DFT results

| formula | symmetry | system | method | remark | result |
|---|---|---|---|---|---|
| orthorhombic Zn4MnSe4S | #44 | at 300 kelvin | r2SCAN | - | third- to second-order force ratio F_3/F_2 in percent at classical thermal displacements 22; 4ph percentage of the scattering rate of heat-carrying modes 14; percent of lattice heat conduction due to interband phonon tunneling 2 |
| NdScO3 | Pnma | holes | HSE06 | - | thermopower S with 1e+18 carriers/cm³ at 900 K 843 μV/K; thermopower S with 1e+19 carriers/cm³ at 900 K 645 μV/K; thermopower S with 1e+20 carriers/cm³ at 900 K 447 μV/K; thermopower S with 1e+21 carriers/cm³ at 900 K 252 μV/K |
| monoclinic BaSb2 | #11 | - | r2SCAN+rVV10 | without LO-TO splitting | highest phonon wavenumber at q = 0 (without LO–TO splitting) 166 cm^-1 |
| monoclinic CaV4O8 | #12 | - | r2SCAN+U | has imaginary modes | min. phonon freq. (imag. as negative) -136 cm^-1; highest lattice vibrational frequency 715 cm^-1; zone-center wavenumber ν_LO of the highest longitudinal mode 715 cm^-1 |
| rhombohedral SrMn3(CO3)4 | #155 | - | r2SCAN+U | has imaginary modes | min. phonon freq. (imag. as negative) -37 cm^-1; highest lattice vibrational frequency 1581 cm^-1; zone-center wavenumber ν_LO of the highest longitudinal mode 1580 cm^-1 |
| hexagonal CaBi | #194 | - | r2SCAN | - | resistivity at 300 K with current parallel to a 140 micro-ohm cm; c-axis resistivity at 300 K 16 micro-ohm cm |
| cubic Ti3NbN4 | #221 | - | r2SCAN | - | Raman efficiency dS/dΩ of the most intense line 0 ×10⁻⁹ per cm per sr; Raman scattering efficiency integrated over the whole spectrum 0 ×10⁻⁹ per cm per sr |
| monoclinic Sr2PtInO6 | #14 | - | r2SCAN | without LO-TO splitting | highest phonon wavenumber at q = 0 (without LO–TO splitting) 705 cm^-1 |
| CaAu2SnS4 | I222 | - | r2SCAN+SOC | - | undoped Seebeck coefficient at 900 K in the density-of-states scattering model -348 μV/K |
| fergusonite erbium niobate | - | at 300 kelvin | r2SCAN | - | cutoff frequency for 50% of the phonon heat transport 66 cm^-1; cutoff frequency for 90% of the phonon heat transport 291 cm^-1 |
| CuIn5Se8 | P-42m | at 300 K | r2SCAN+rVV10 | - | lattice thermal conductivity along the a axis within a single 100 nm grain 2.2 W m⁻¹ K⁻¹; phonon thermal conductivity in the b direction inside one 100 nm grain 2.2 W m⁻¹ K⁻¹; κ_L along c in a single 100 nm grain 1.6 W m⁻¹ K⁻¹ |
| monoclinic Cu2Al2Se3S | #5 | free holes | r2SCAN+SOC | - | thermopower S with 1e+18 carriers/cm³ at 300 K 505 μV/K; thermopower S with 1e+19 carriers/cm³ at 300 K 312 μV/K; thermopower S with 1e+20 carriers/cm³ at 300 K 152 μV/K; thermopower S with 1e+21 carriers/cm³ at 300 K 82 μV/K |